First-principles data

## ordered Mo0.5W0.5O3 [P4mm]
HSE06 results
remark: doubtful: it includes the strain energy of another functional's geometry
mixing enthalpy with respect to P4/nmm WO3 and P4/nmm MoO3: 4.003 meV/atom